Th2Pb2IBr11 in P1 by DFT-r2SCAN => mean electronic relative permittivity 4.026, long-wavelength refractive index (mean over directions) 2.006
Si6GeSn5 in Cm, neutral Ge-on-Sn antisite (site 3 of 5), 36-atom cell, from the pure elements by MACE-MPA-0 (machine-learned potential) => formation energy -0.08 eV